rev-vdW-DF2 run on PF adsorbed on Al/Ni-terminated NiAl(110) finished: shortest bond from adsorbate P to surface Ni = 2.17 Å, shortest bond from adsorbate P to surface Al = 2.42 Å, F-P bond length within the adsorbate = 1.62 Å